DFT results

- Ta2N (P-3m1, #164), randomly located tantalum vacancy defects (V_Ta), defect-to-lattice-site ratio 3.0:100, corresponding to 5% of the tantalum positions: r2SCAN on PBEsol geometries density of states at the Fermi level 0.38 states/(eV atom)
- Cu20Al80 (amorphous), formed by rapid cooling of the melt: LDA on PBEsol geometries (remark: a learned potential made the glass) N(EF) 0.39 states/(eV atom)